At the DFT (LDA) level, a stack of α-In2Se3-type Ga2Se3 (fourfold side down), α-In2Se3-type Ga2Se3 (fourfold side down) and α-In2Se3-type Ga2Se3 (fourfold side up) (bottom to top) in AbBcA BcCaB CbAaC stacking (sites labeled bottom to top, uppercase for anions and lowercase for cations) (remark: not checked against measurements; rough, as the gap is nearly or fully closed; the LDA lacks long-range dispersion) shows an interlayer binding energy (per interface) of 10.51 meV/Å².
At the DFT (LDA) level, a MoSe$_2$ multilayer with 4 layers in AbA BaB AbA BaB registry (sites labeled bottom to top, uppercase for anions and lowercase for cations) (remark: not checked against measurements; the LDA lacks long-range dispersion) shows an interlayer binding energy (per interface) of 13.57 meV/Å².